r²SCAN run on BaSnGe2 (Cmcm) finished: formation energy = -0.4 eV per atom
DFT-LDA run on orthorhombic TiTaAl₄ (Amm2, orthorhombic) finished: formation energy = -0.4 eV per atom
PET-MAD-S 1.6 (machine-learned potential) run on LaBi2 (Cmce) finished: formation energy = -0.9 eV per atom
LAK run on monoclinic ordered Mg₀.₂₅Zn₀.₇₅O (Cm, monoclinic) (remark: doubtful: it includes the strain energy of another functional's geometry) finished: formation energy = -2.1 eV per atom